DFT results

monoclinic HfO2 [P21/c], Mg on Hf's site next to Sc on Hf's site, in its lowest form at each charge by HSE06 hybrid DFT (remark: not checked against measurements) -> V_rel (q = -1, EF = VBM) -0.6 Å³, relaxation volume for q = -1, EF at the CBM -0.7 Å³, rate of change of the formation energy with equibiaxial tensile strain in (001), charge -1, Fermi level at the top of the valence band -18 meV/%, strain derivative of the defect formation energy under uniaxial tension along [100], charge state -1, Fermi level at the VBM -64 meV/%
amorphous In-Zn-O with In:Zn = 2:1, Zn atom (bonded to 4 O; to 5 O without the defect; 2.38 Å from the defect) at an O vacancy (charge +2; the missing O was bonded to 3 In and 1 Zn; nearest metals In at 2.3 Å, Zn at 2.4 Å, In at 2.7 Å, In at 2.8 Å and In at 3.0 Å) by HSE06 on r2SCAN geometries (remark: such values missed their lab check; a learned potential made the glass; includes a lasting rearrangement of the glass) -> nuclear quadrupole coupling constant C_Q of ⁶⁷Zn 30.6 MHz
SiMe3Cl adsorbed on α-quartz SiO2(0001) with 9.7 F per nm², molecular adsorption, coverage 0.70 nm⁻² by r2SCAN+rVV10 -> minimum non-bonding separation of adsorbate Cl from surface Si 3.58 Å, largest Si-Cl bond length change, adsorbed minus free molecule 0.010 Å
amorphous In-Zn oxide (In:Zn = 1:5), H atom (neighbours Zn at 1.69 Å (which has 3 O), Zn at 1.72 Å (3 O); nearest O at 2.46 and 2.69 Å; H at 1.53 Å) at two interstitial H from a split H2 (charge 0; as one H on metal and a hydroxyl; the metals nearest to either H are Zn at 1.7 Å, Zn at 1.7 Å, Zn at 2.3 Å, Zn at 2.4 Å and Zn at 2.6 Å) by r2SCAN meta-GGA (remark: such values missed their lab check, which had only other elements; a learned potential made the glass; the sign means little, as η is near 1) -> C_Q (e²qQ/h) of ²H -0.046 MHz, electric field gradient asymmetry parameter 0.92
amorphous In-Ga oxide (In:Ga = 1:1), O atom (bonded to 1 In and 2 Ga; 2.68 Å from the defect) at interstitial H (charge -1; as H on metal; nearest metals Ga at 1.7 Å, Ga at 2.0 Å, In at 3.1 Å, In at 3.1 Å and In at 3.3 Å) by r2SCAN meta-GGA (remark: not checked against measurements; a learned potential made the glass; usually not the lowest form at this charge; without the cell's charged background, about 0.2 eV higher per unit of positive charge; with the core hole its sign may differ) -> ΔEB(O 1s, initial state) with respect to the pristine-film O average -0.25 eV, initial-state O 1s core-level shift (CLS) from the same atom's binding energy in the pristine structure -0.20 eV
Al3Hf [No. 139], freestanding nanowire (growth direction [110], diameter 0.97 nm), D0_22, 24-atom repeat unit (Al18Hf6), T = 300 K, axial transport by PBEsol on rescaled r2SCAN geometries (remark: not checked against measurements) -> ballistic Landauer conductance at μ − EF = -0.2 eV 2.74 G₀, ballistic Landauer conductance at μ − EF = -0.1 eV 3.79 G₀, ballistic Landauer conductance at μ − EF = +0.1 eV 4.87 G₀, ballistic Landauer conductance at μ − EF = +0.2 eV 3.98 G₀
amorphous Ga2O3, O atom (bonded to 3 Ga; 3.29 Å from the defect) at interstitial H (charge -1; as H on metal; nearest metals Ga at 1.6 Å, Ga at 1.8 Å, Ga at 3.3 Å, Ga at 3.3 Å and Ga at 3.4 Å) by r2SCAN meta-GGA (remark: such values missed their lab check; a learned potential made the glass; usually not the lowest form at this charge) -> ¹⁷O quadrupole coupling C_Q (eQV_zz/h) 4.36 MHz, electric field gradient asymmetry parameter 0.44
alpha-WB by DFT (PBEsol) -> lattice parameter a 3.1196 Å, length of lattice vector c 16.8646 Å; vs experimental value: a = 3.115, c = 16.92 Å (α-MoB type, tetragonal)
HfSiO4 [I41/amd], Al on Si's site next to F on O's site, charge 0 by r2SCAN meta-GGA -> Bader charge of one O atom 3.2 Å from the defect center -1.49 e, Bader charge of one Hf atom 3.5 Å from the defect center 2.73 e, average partial charge from Bader analysis of 2 oxygen atoms 3.7 Å away from the defect center -1.48 e, average partial charge from Bader analysis of 2 hafnium atoms 3.9 Å away from the defect center 2.73 e, Bader charge of one O atom 4.1 Å from the defect center -1.48 e, Bader charge of one O atom 4.9 Å from the defect center -1.47 e
amorphous In-Zn oxide (In:Zn = 1:3), O atom (bonded to 3 In and 1 Zn; 3.01 Å from the defect) at an O vacancy (charge +2; the missing O was bonded to 2 In and 2 Zn; nearest metals Zn at 2.3 Å, Zn at 2.4 Å, In at 2.5 Å, In at 2.6 Å and Zn at 2.9 Å) by r2SCAN meta-GGA (remark: such values missed their lab check; a learned potential made the glass) -> ¹⁷O quadrupole coupling C_Q (eQV_zz/h) 2.46 MHz, electric field gradient asymmetry parameter 0.30
amorphous In-Ga-Zn oxide (In:Ga:Zn = 1:2:1), In atom (bonded to 6 O; 3.38 Å from the defect) at an O vacancy with two H 2.2 and 4.7 Å away (charge +2; as one H on metal and a hydroxyl; the missing O was bonded to 2 In, 1 Ga and 1 Zn; the metals nearest to the vacant site are Zn at 2.0 Å, Ga at 2.1 Å, In at 2.5 Å, In at 2.9 Å and Ga at 3.2 Å) by r2SCAN meta-GGA (remark: such values missed their lab check, which had only other elements; a learned potential made the glass; the sign means little, as η is near 1) -> quadrupole coupling constant C_Q of ¹¹⁵In -155 MHz, electric field gradient asymmetry parameter 0.93
a bilayer of SnSSe (S-Sn-Se from the bottom) on HfSe2 midway between AbC AcB and AbC BaC stacking, sites lettered from the bottom, anions in capitals, strained to a common lattice by HSE06-D3(BJ) on r2SCAN+rVV10 geometries (remark: not checked against measurements) -> electrostatic potential offset between vacuum plateaus (top minus bottom) 294.2 mV
O-precovered W(110) (θ_O = 0.5 ML, 2×1, threefold hollows) after Cl adsorption to a coverage of 14.2 nm⁻², reaction Cl(g) → Cl(surface), simulation cell with a 1.13 nm² cross-section parallel to the surface by RPBE//r2SCAN+rVV10 (remark: r2SCAN+rVV10 missed its lab check; a rebuilt layer, which a real surface needn't reach) -> average reaction energy from zero to this coverage -2.30 eV
Pd in place of one Nb atom 0.7 Å below the Si-terminated NbSi2(10-12) surface by rev-vdW-DF2 (remark: this method missed its lab check on pure metals) -> ΔE_sub (Pd from Pd(s), Nb to Nb(s)) 0.31 eV, segregation energy E_seg with respect to the same type of site at a depth of 4.1 Å (negative if this site is favoured) -1.43 eV
Pca2_1 Hf0.5Zr0.5O2 (111) slab in vacuum (3 cation layers), c-axis polarization, plane-by-plane Hf/Zr alternation, top and bottom each with 4 × (2 F in place of one O) per 45 Å² cell by r2SCAN+rVV10 (remark: not checked against measurements; it may have no barrier to the lower form; only metastable) -> cation interlayer relaxation Δd_1,2 vs. bulk (counted from the P+ surface) 8.3 %, cation interlayer relaxation Δd_2,3 vs. bulk (counted from the P+ surface) 4.9 %
an O vacancy with added NH near the interface of amorphous La2O3 on amorphous SiO2, 0.5 Å into the amorphous La2O3 from interface 1 by HISS (remark: one site in one model; a metastable level in HSE06; the passivant doesn't stay bonded at the defect; an unsure charge correction; its depth differs with its charge; the same calculation in HSE06 missed its lab check) -> trap energy ET − EV for the +3/+2 transition, with respect to the a-La2O3 valence band 2.25 eV
NiSi [Pnma], La on Ni's site, rich limits set by the pure elements or spontaneous vacancies, ignoring other compounds by RPBE on r2SCAN geometries (remark: not checked against measurements) -> dissolution energy of La from bulk La (Ni-rich) 4.31 eV, dissolution energy of La from bulk La (Si-rich) 3.39 eV
wurtzite AlN [P63mc], Ca on Al's site next to Zn on Al's site, charge -1, spin 1/2, about Cs symmetry, nucleus: N with 3 Al at 1.84 to 1.86 Å and 1 Zn at 1.99 Å, 3.08 Å from the atom with the most spin, mean of 2 alike by HSE06 hybrid DFT -> ¹⁴N isotropic hyperfine coupling constant 1.69 MHz, ¹⁴N dipolar HFCC A_dip (A∥ = A_iso + 2A_dip) 1.54 MHz, ¹⁴N NQCC 0.58 MHz, asymmetry parameter η 0.34, Voronoi spin population of the atom 0.026 electrons, integrated s spin density inside the atomic PAW sphere 0.001 electrons
amorphous Ga-Zn-O with Ga:Zn = 2:1, Ga atom (bonded to 4 O and 1 H; to 4 O without the defect; 1.75 Å from the defect) at an O vacancy with one H 3.6 Å away (charge -1; as H on metal; the missing O was bonded to 2 Ga and 1 Zn; the metals nearest to the vacant site are Ga at 1.5 Å, Ga at 1.6 Å, Zn at 2.1 Å, Ga at 3.2 Å and Ga at 3.2 Å) by HSE06 on r2SCAN geometries (remark: such values missed their lab check; a learned potential made the glass; metals trap two of the electrons; includes a lasting rearrangement of the glass) -> ⁷¹Ga quadrupole coupling C_Q (eQV_zz/h) -19.6 MHz
h-BN, Be(B), at the measured lattice, charge 0, spin 1/2, about C2v symmetry, nucleus: B with 3 N at 1.41 to 1.47 Å, 3.95 Å from the atom with the most spin, mean of 2 alike by r2SCAN on HSE06 geometries (remark: in a test radical the isotropic part was over 25% off the all-electron value) -> isotropic ¹¹B hyperfine coupling constant -6.23 MHz, ¹¹B anisotropic hyperfine constant b (A∥ = a + 2b) -0.84 MHz
gaseous NiH(PH2)(CO)3 by ωB97X-D3(BJ) (remark: a species has a lower, rearranged form) -> net dipole moment 1.28 D
uncovered monoclinic WO3 (001), etch step ClF3(g) → ClF (on 1 O) + 2 F (each on 1 W) (ClF3 breaking its Cl-F bond), simulation cell with a 1.08 nm² cross-section parallel to the surface by r2SCAN+rVV10 (remark: the saddle covers only part of the step; the saddle may be that of another motion) -> Bader charge of the reacting W atom in the activated complex 3.24 e, Bader charge of the reacting O atom in the activated complex -0.81 e, Bader charge of the reacting Cl atom in the activated complex 1.09 e, Bader charge of the reacting F atom in the activated complex -0.65 e
reaction HCOOH* → HCO* + OH* on Ir(111) precovered with 1.9 (EtCp) per nm², 1.61 nm² of surface per periodic cell by optB88-vdW//rev-vdW-DF2 (remark: the same calculation in rev-vdW-DF2 missed its lab check on clean surfaces' barriers; any barrier to entering the layer is left out) -> transition-state level on the energy profile, with the gas-phase reactant as zero -0.35 eV
the reaction HCOOH* → COOH* + H* on Mo(110) precovered with 2.7 N(CH3)2 per nm², 1.12 nm² cell by harmonic transition-state theory on optB88-vdW//rev-vdW-DF2 (remark: the same calculation in rev-vdW-DF2 missed its lab check on clean surfaces' barriers) -> log₁₀ of the forward rate constant kf (s⁻¹) at 200 °C 10.3, log₁₀ of the forward rate constant kf (s⁻¹) at 300 °C 10.9, log₁₀ of the forward rate constant kf (s⁻¹) at 400 °C 11.3, log10 kb (s⁻¹ per site, unit coverages) at 300 °C 3.9